Computed values

| Crystal | Method | Remark | Result |
|---|---|---|---|
| thallium(0001)/β-YF3-type yttrium fluoride (111) stack | r²SCAN+rVV10 | this method failed a lab check: a work of adhesion's change between two substrates | interfacial work of separation 0.35 J/m2; adhesion energy Wad (capped at twice the metal's surface energy) 0.35 J/m2; Young–Dupré contact angle 104 ° |
| cubic aluminum phosphide (110) covered by monoclinic strontium pyroborate (001) | r²SCAN+rVV10 with HSE06 band edges | - | valence band offset of Sr2B2O5 with respect to AlP -3.88 eV; conduction band offset of Sr2B2O5 with respect to AlP 0.02 eV |
| tetragonal palladium sulfide (001)/orthorhombic Te2SO7(010) interface | r²SCAN+rVV10 | - | interfacial work of separation 0.07 J/m2; d_min (film–substrate) 2.24 angstrom; interfacial dipole shift 0.75 eV |
| tetragonal InGaAs2(100) [zincblende (110)] covered by tetragonal silver indium selenide (110) | r²SCAN+rVV10 | not checked against measurements | valence band offset of AgInSe2 with respect to InGaAs2 -0.43 eV; conduction band offset of AgInSe2 with respect to InGaAs2 -0.32 eV |